{"compound": "CuBeGaSe3", "space_group": "P21", "system": "(10-2) slab", "method": "r2SCAN+rVV10", "surface energy γ [J m⁻²]": 0.54}
{"compound": "KZr2Ir2Pt2AlAs2", "space_group": "R-3m", "system": "(0001) surface", "method": "r2SCAN meta-GGA", "surface energy γ [J m⁻²]": 0.48}
{"compound": "NaNO3", "space_group": "P4332", "system": "(310) slab", "method": "r2SCAN+rVV10", "surface energy γ [J m⁻²]": 0.20}
{"compound": "Li2ZnSiS4", "space_group": "Pc", "system": "(011) slab", "method": "r2SCAN meta-GGA", "surface energy γ [J m⁻²]": 0.42}
{"compound": "Ba2AlSbS2", "space_group": "Pnma", "system": "(100) slab", "method": "r2SCAN meta-GGA", "surface energy γ [J m⁻²]": 0.53}
{"compound": "Al23VTe14S22", "space_group": "P1", "system": "(010) surface", "method": "r2SCAN+rVV10", "surface energy γ [J m⁻²]": 0.50}
{"compound": "RhZnAl", "space_group": "I4mm", "system": "(105) slab", "method": "GGA-PBEsol", "surface energy γ [J m⁻²]": 1.53}
{"compound": "MnFeCo", "space_group": "P21/m", "system": "(104) slab", "method": "r2SCAN meta-GGA", "surface energy γ [J m⁻²]": 2.19}
{"compound": "ZrPdAu2", "space_group": "Pmmn", "system": "(101) slab", "method": "r2SCAN meta-GGA", "surface energy γ [J m⁻²]": 1.46}
{"compound": "KHf4Nb2N9", "space_group": "C2", "system": "(13-2) slab", "method": "r2SCAN meta-GGA", "surface energy γ [J m⁻²]": 1.33}
{"compound": "Be2BPN4", "space_group": "I-4", "system": "(213) surface", "method": "r2SCAN meta-GGA", "surface energy γ [J m⁻²]": 3.02}
{"compound": "CaNdSc4O8", "space_group": "P21/c", "system": "(10-1) surface", "method": "r2SCAN meta-GGA", "surface energy γ [J m⁻²]": 1.16}
{"compound": "Cd6Te5S", "space_group": "P-421m", "system": "(001) surface", "method": "r2SCAN+rVV10", "surface energy γ [J m⁻²]": 0.46}
{"compound": "SrSO4", "space_group": "I41/a", "system": "(112) slab", "method": "r2SCAN meta-GGA", "surface energy γ [J m⁻²]": 0.50}
{"compound": "HfZnSi", "space_group": "Pnma", "system": "(102) slab", "method": "r2SCAN meta-GGA", "surface energy γ [J m⁻²]": 1.65}
{"compound": "Ba3ZnO4", "space_group": "Pmm2", "system": "(101) slab", "method": "r2SCAN meta-GGA", "surface energy γ [J m⁻²]": 0.52}